Simulation summary

Crystal & Symmetry & Case & Method & Remark & Result \\
\hline
reaction WF₂Cl(g) + e⁻ → WFCl⁻(g) + F(g) & - & - & B2GP-PLYP-D3(BJ)//ωB97X-D3(BJ) & not checked against measurements; a ground state's spin is unsure & thermochemical threshold energy at 0 K 3.92 eV \\
symmetric tilt grain boundary (338)[1-10] of C11b-type MoSi₂ & - & - & r²SCAN & - & shortest Mo-Mo distance 2.49 Å; shortest Mo-Si distance 2.31 Å; shortest Si-Si distance 2.26 Å \\
reaction Co(CH3C(CH2)CH3)(tmeda)Cl* → Co(tmeda)Cl* + CH3C(CH2)CH3* on Al/Co-terminated CoAl(110) & - & tmeda: tetramethylethylenediamine & harmonic transition-state theory on RPBE//rev-vdW-DF2 & the barrier may be far too high, as the path may not begin at the reactant's lowest pose; no saddle, as the path falls straight to the products; further bonds break past the saddle & log10 of the backward rate constant in s⁻¹ (300 °C, per site at unit coverages) -0.3 \\
monoclinic HfO2 & P21/c & interstitial Cu, in its lowest form at each charge & DD-r2SCAN & not checked against measurements & relaxation volume (charge -1, Fermi level at the valence band top) 12.5 Å³; relaxation volume (charge -1, Fermi level at the conduction band bottom) 11.3 Å³; slope of the formation energy with tensile biaxial strain in the (001) plane (charge -1, Fermi level at the valence band top) -199 meV/%; slope of the formation energy with tensile strain under uniaxial stress along [100] (charge -1, Fermi level at the valence band top) -150 meV/% \\
cubic C & Fd-3m & substitutional F impurity (F(C)), defect charge +2, spin magnetic moment 1 μ_B & r²SCAN & - & displacement of F from the lattice site 0.25 Å \\
wurtzite GaN & P63mc & interstitial O, charge -1, spin 1/2, about Cs symmetry, nucleus: O with 3 Ga at 1.80 to 2.11 Å, part of the defect, 2.1 Å from the atom with the most spin & r2SCAN on HSE06 geometries & this charge is never the stable one & net spin on the atom (in its Voronoi cell) 0.264 electrons \\
amorphous InGaZnO_x (In/Ga/Zn molar ratio 1/2/1) & - & H atom (neighbours In at 1.76 Å (which has 5 O), Ga at 2.06 Å (4 O); nearest O at 2.41 and 2.58 Å) at an O vacancy holding two H (charge +2; as one H on metal and a hydroxyl; the missing O was bonded to 2 In, 1 Ga and 1 Zn; nearest metals Zn at 2.0 Å, Ga at 2.1 Å, In at 2.5 Å, In at 2.9 Å and Ga at 3.2 Å) & LAK on r2SCAN geometries & such values missed their lab check, which had only other elements; a learned potential made the glass & quadrupole coupling C_Q of ²H 0.050 MHz; field-gradient asymmetry η 0.39 \\
gaseous RuO2(OH)⁻ & - & singlet, anion of: hydroxodioxoruthenium & ωB97X-D3(BJ) & - & shortest Ru-O distance (center to ligand) 1.677 Å; longest Ru-O distance (center to ligand) 1.946 Å; smallest O-Ru-O angle 112 degrees; largest O-Ru-O angle 135 degrees \\
otherwise H-passivated (111) surface of Si & - & band of the bend of SiH bonded to three Si (2 modes per cell) at the reacting site after the step GeH4(g) → GeH3* + H* (at two neighbouring top atoms (bare Si and bare Si)), cell area 1.2 nm² & PBEsol & the product may have lower forms & harmonic wavenumber (intensity-weighted mean) 591 cm-1 \\
the gas-phase dissociation ScO(OH) → ScO + OH & - & - & CCSD(T)//ωB97X-D3(BJ) & not checked against measurements & bond dissociation energy at 0 K 4.77 eV \\
Yb-doped layered hexagonal AlN (25% of cation sites, layers held flat) & - & zero external stress, random alloy modelled by one Al₃₆Yb₁₂N₄₈ SQS & LDA & not checked against measurements & energy relative to the wurtzite phase 162.1 meV per formula unit \\
SrTiO₃/LaAlO₃ superlattice (perovskite structure, (111) orientation) & - & layers 1 and 1 cation planes thick, unstressed I-4 cell, pseudo-cubic axes ordered a ≤ b ≤ c & PBEsol on r2SCAN+rVV10 geometries & not checked against measurements; its symmetry isn't settled & mean Born effective charge of O along a -2.68 e; mean Born effective charge of O along b -2.68 e; mean Born effective charge of O along c -2.73 e \\
gaseous [Zn(NMe2)2]2 & - & - & PBE0-D3(BJ) & - & shortest Zn-N distance (centre to ligand) 1.822 Å; longest Zn-N distance (centre to ligand) 2.013 Å; intrinsic atomic orbital charge on the central Zn 1.38 e; Bader charge on the central Zn 1.11 e; distance between the two central atoms 2.793 Å \\
indium–lutetium neutral-atom pair in isolation & - & most stable electronic state found within the spin-unrestricted approach & scalar-relativistic r2SCAN & - & net number of unpaired spins (2.6 Å apart) 2 \\
m-ZrO₂(-111) fluorinated to 18.0 F per nm² & - & reaction Zr(CH3)2* + 2 F* → Zr vacancy + ZrF2(CH3)2(g) at a top Zr atom (originally bonded to already come out onto the surface, 6.4 Å from its site, and has 6 F), with surface reconstruction, 1.33 nm² surface cell & RPBE//r2SCAN+rVV10 & not checked against measurements; includes a rearrangement of the surface; the surface has many rebuilt forms, and lower ones may exist; the surface is metastable, as it has a lower form & desorption energy of the etch product -0.44 eV \\
Cl interstitial in an amorphous In-Zn mixed oxide (In:Zn = 1:1 by moles of metal) & - & at a site where it rests at charge -1 as a chloride ion, with Cl bonded to Zn at 2.51 Å, In at 2.58 Å, Zn at 2.70 Å, In at 2.80 Å, In at 2.89 Å, Fermi level at the conduction band minimum, against ½Cl2 & r²SCAN & a learned potential made the glass; not checked against measurements; one site in one model & formation energy (charge -1) -0.81 eV \\
gaseous SiH(OEt)⁻ & - & doublet, anion of: ethoxohydridosilicon & ωB97X-D3(BJ) & - & Hirshfeld charge on the Si atom -0.43 e; Hirshfeld charge on the lone H on the central Si -0.17 e; Hirshfeld charge on the ethoxo ligand -0.40 e; Hirshfeld spin population on the Si atom 0.83; Hirshfeld spin population on the lone H on the central Si 0.04; Hirshfeld spin population on the ethoxo ligand 0.13 \\
gaseous Pt(allyl)2 & - & name: bis(allyl)platinum & B2GP-PLYP-D3(BJ)//ωB97X-D3(BJ) & not checked against measurements & vertical ionization energy 7.89 eV; adiabatic ionization energy 7.47 eV \\
gaseous VCl⁻ & - & quartet, anion of: vanadium monochloride & ωB97X-D3(BJ) & - & V-Cl distance 2.340 Å \\
hydroxylated wurtzite ZnO(0001), with 5.6 bridging OH per nm² & - & surface O atom (bonded to H and 2 Zn; donating an H bond to O; 0.2 Å above the adsorbate-free surface's top heavy atom; one of 2 alike) beside the adsorbed product of the step O-ZnEt* + H2O → O-Zn(OH)* + C2H6 (earlier: ZnEt2 binds at O-H and loses Et as C2H6), coverage 0.92 per nm² & r2SCAN+rVV10 & the slab has an unscreened polarization field; the product may have lower forms & bond length O-H 0.97 Å; shortest bond length O-Zn 2.02 Å; longest bond length O-Zn 2.05 Å; hydrogen-bond length from H to its acceptor (donated to O) 2.17 Å \\
InGaZnO₄ (amorphous) & - & Zn atom (bonded to 4 O at 1.89 to 2.12 Å), pristine, quenched model 2 & r2SCAN with semicore states & such values missed their lab check; a learned potential made the glass & quadrupole coupling C_Q of ⁶⁷Zn 41.5 MHz \\
free-standing (110) slab of polar orthorhombic (Pca21) ZrO₂ with 8 cation layers & - & polar axis [001], H₂O-covered surfaces (5 H₂O/37 Å² each) & one-shot HSE06 on r2SCAN+rVV10 orbitals and geometries & not checked against measurements; some molecules are loosely bound and turn easily; sensitive to the arrangement of H & change in ionisation energy from the bare film (from the bulk band edge, mean of both faces) -0.35 eV \\
cubic TaC & Fm-3m & substitutional Zn impurity at the C site (Zn(C)), Δμ_i ≤ 0 and vacancy E_f ≥ 0 as the only bounds on the rich limits, no limits from other compounds & optB86b-vdW on r2SCAN geometries & not checked against measurements & solution energy (Ta-rich, Zn from bulk Zn) 3.49 eV; solution energy (C-rich, Zn from bulk Zn) 4.09 eV \\
thermally activated atomic layer deposition of CoSi₂ on the Si termination of CoSi₂(111) by alternating exposure to Co[MeC(NiPr)2]2 and then SiH₃CH₃ & - & doses: 10 Pa for 2 s then 100 Pa for 10 s, with 5 s purges, iPr-amd: N,N'-diisopropylacetamidinate & a mean-field microkinetic model on RPBE//rev-vdW-DF2 (worse than guessing on published processes) & this model missed its lab check; growth from the precursor alone may be false; the precursor already loosens a ligand as it lands; the model has no sink for the precursor's carbon, so any that stays limits growth; the precursor may be bound too weakly, as this method favours another spin; saturation is unsure, as dense layers rebuild the surface; no growth of CoSi2; that may be false, as this functional puts deposition too far uphill & net Co growth per cycle (100 °C) 0.00 atoms/nm²; net Si growth per cycle (100 °C) 0.00 atoms/nm²; net Co growth per cycle (200 °C) 0.00 atoms/nm²; net Si growth per cycle (200 °C) 0.00 atoms/nm²; net Co growth per cycle (300 °C) 0.00 atoms/nm²; net Si growth per cycle (300 °C) 0.00 atoms/nm² \\
amorphous SiO₂ with 4.1 OH per 100 Å² of surface & - & reaction [C4H7O2]* + HfCl4 → Cl* + [C4H7O2]HfCl3 at a full inhibitor layer of butanoic acid (bound by nPrCOOH + OH* → C4H7O2* + H2O; 3.4 per nm²), 1.45 nm² supercell & rev-vdW-DF2//r2SCAN+rVV10 & not checked against measurements; one patch of a glass that a learned potential made; the separated products may be too high; the slab has a lower form & reaction energy (from the separated reactants to the separated products) 0.41 eV \\
aqueous [Fe(C2H5NO2)(OH)(H2O)4]²⁺ & - & octahedral, sextet, ligand bound by 1 carboxyl O, protonated at amine N; ligand, in any protonation state: glycinate & B3LYP-D4/C-PCM with no outer waters & - & bond length from Fe to the ligand's carboxyl O 2.015 Å; bond length from Fe to hydroxide 1.841 Å; shortest bond length from Fe to water 2.075 Å; longest bond length from Fe to water 2.203 Å \\
bare TiN(100) & - & MoF6 adsorbed on a full inhibitor layer of acetic acid (bound by AcOH → C2H3O2* + ½ H2; 5.6 per nm²), 1.78 nm² cell, gas at 10 Pa & transition-state theory on rev-vdW-DF2//r2SCAN+rVV10 & not checked against measurements; each molecule is taken to wait as the bound ion; its electronic state is in doubt; the adsorbed precursor is ionized, so this holds only at about one per cell; with estimated vibrations & log10 of the equilibrium fractional coverage by the intact molecule, ignoring reactions (400 °C) -1.7 \\
(0001) surface of β-Si₃N₄ bearing 6.0 chlorine atoms and 6.0 NH groups per square nanometer & - & Mo(CO)6 adsorbed, 1.50 nm² supercell & r2SCAN+rVV10 & not checked against measurements & molecular adsorption energy (negative if bound) -0.39 eV \\
nonpolar orthorhombic Pbcn polymorph of Hf₀.₅Zr₀.₅O₂ & - & Hf₁₆Zr₁₆O₆₄ SQS supercell, one configuration, matched to the polar phase's (001) plane at -1% biaxial strain, own lowest-energy orientation & PBEsol & not checked against measurements & shortest edge of the pseudocubic cell 4.984 Å; middle edge of the pseudocubic cell 5.190 Å; longest edge of the pseudocubic cell 5.667 Å \\
the gas-phase dissociative ionization e⁻ + CF3CN → CF3⁺ + CN + 2 e⁻ & - & parent molecule: trifluoroacetonitrile & PBE0-D3(BJ)//ωB97X-D3(BJ) & - & thermochemical threshold energy at 0 K 13.94 eV \\
sinoite (Si₂N₂O) & - & substitutional Fe impurity at the Si site (Fe(Si)), charge +1, spin 3/2, about C1 symmetry, nucleus: O with 1 Si at 1.64 Å and 1 Fe at 1.74 Å, 1.74 Å from the atom with the most spin & r2SCAN on HSE06 geometries & the ground state is unsure & quadrupole coupling eQVzz/h of ¹⁷O -3.68 MHz; net spin on the atom (in its Voronoi cell) 0.161 electrons \\
electron-impact ion-pair formation from gas-phase SO₂Br giving SOBr⁺ and O⁻ & - & - & PBE0-D3(BJ)//ωB97X-D3(BJ) & not checked against measurements & thermochemical threshold energy at 0 K 11.83 eV \\